First-principles data

1. KScS2 in P-3m1: DFT (PBEsol) orientationally averaged effective hole mass (harmonic average) 0.466 m₀, G_Hill 30.92 GPa, Hill Young's modulus E_H 77.46 GPa, elastic stiffness constant C11 99.38 GPa, elastic stiffness constant C12 32.76 GPa
2. TiFe in Cmmm: DFT (PBEsol) mass density 6.826 g cm⁻³, mean nearest-neighbour (NN) spacing 2.495 Å, cell parameter a 2.945 Å, unit cell dimension b 12.77 Å, c-axis lattice parameter 4.027 Å, mean bond length between the Ti site and its 12 nearest neighbours 2.670 Å; vs experimental value: TiFe (CsCl type, Pm-3m): density 6.5 g/cm³
3. NbAu3 in R-3m: DFT (PBEsol) (remark: doubtful) mass density 16.34 g cm⁻³
4. Sr2ZnCdO2Te2 in Cm: DD-r²SCANH calculated bandgap energy 3.07 eV